First-principles data

compound & system & theory & remark & initial-state Ga 1s core-level shift (CLS) from the mean Ga binding energy in the defect-free film [eV] & defect-induced initial-state shift in the Ga 1s binding energy of the same atom [eV] \\
\hline
amorphous InGaZnO4 & Ga atom (bonded to 4 O; 3.96 Å from the defect) at an O vacancy holding two H (charge 0; as two H on metals; the missing O was bonded to 2 Ga and 1 Zn; nearest metals Ga at 1.9 Å, Zn at 2.1 Å, Ga at 2.5 Å, Ga at 3.1 Å and Zn at 3.4 Å) & DFT (r2SCAN) & not checked against measurements; a learned potential made the glass; with the core hole its sign may differ & 0.22 & 0.07 \\